| crystal | system | functional | remark | work of separation for cleavage within the NiSi2, with its interfacial layer left attached [J m-2] |
|---|---|---|---|---|
| the coincidence interface of Si-terminated NiSi2(111) with Ti-terminated TiN(111) | matched at 7:12 surface cells, rotated by 10.9°, TiN strained by -2.8% and -2.8% | DFT (PBEsol) | not checked against measurements; an idealized interface | 2.31 |